First-principles data

| crystal | symmetry | functional | remark | result | measured |
|---|---|---|---|---|---|
| SrTiO3(110) (Pm-3m) grown on KErS2(10-14) (R-3m) | - | r2SCAN+rVV10 | - | work of separation 0.821 J/m²; shortest distance across 2.18 Å; interface dipole -0.421 eV | - |
| tetragonal Al2IrNi4Ti | I4/mmm | DFT-r2SCAN | - | shear modulus 98 GPa; Young's modulus 255 GPa | - |
| rhombohedral Ti2Pb2SrBa3O12 | R-3 | DFT-HSE06 | - | computed band gap 3.07 eV | - |
| TiN(100) (Fm-3m) on Si(100) (Fd-3m) | - | r2SCAN+rVV10 with HSE06 band edges | this method failed a lab check: a barrier's change between two metals on one substrate | electron barrier 0.652 eV; hole barrier 0.464 eV | TiN on Si: Schottky barrier for electrons = 0.55 eV ((100) face, n-type, polycrystalline contact, I-V), Schottky barrier for holes = 0.69 eV (p-type, as-deposited reactively sputtered TiN film) |
| P63mc ZnO(10-10) on I41/a SrAu2O4(100) | - | r2SCAN+rVV10 with HSE06 band edges | - | valence offset (film less substrate) 0.0482 eV; conduction offset (film less substrate) -0.559 eV | - |
| Pm-3m TlCl(100) on Immm K2PtS2(011) | - | r2SCAN+rVV10 | - | work of separation 0.428 J/m²; shortest distance across 2.88 Å; interface dipole 0.172 eV | - |
| NbSi2(10-10) (P6222) on MgSiN2(100) (Pna21) | - | r2SCAN+rVV10 with HSE06 band edges | this method failed a lab check: a barrier's change between two metals on one substrate | electron barrier 2.30 eV; hole barrier 3.28 eV | - |
| YSb(100) (Fm-3m) grown on GaSb(100) (F-43m) | - | r2SCAN+rVV10 | - | shortest distance across 2.91 Å; interface dipole -0.440 eV | - |
| ZrTe2(0001) (P-3m1) grown on Al2O3(01-12) (R-3c), fit 2 | - | r2SCAN+rVV10 | this method failed a lab check: work of separation | work of separation 0.390 J/m² | - |
| W(110) on ZrSiO4(100) (zircon structure) | - | r2SCAN+rVV10 | this method failed a lab check: a work of adhesion's change between two substrates | work of separation 1.22 J/m²; work of adhesion (at most twice the metal's surface energy) 1.22 J/m²; contact angle 133 degrees | - |
| BiO2(111) (C2/c) grown on Nb2O5(111) (C2/c) | - | r2SCAN+rVV10 | - | work of separation 1.79 J/m²; shortest distance across 1.97 Å; interface dipole 0.226 eV | - |
| AlInN2(110) (Pmc21) [wurtzite (10-10)] grown on HfO2(10-1) (P21/c) | - | r2SCAN+rVV10 | - | work of separation 2.43 J/m²; shortest distance across 1.81 Å; interface dipole -0.500 eV | - |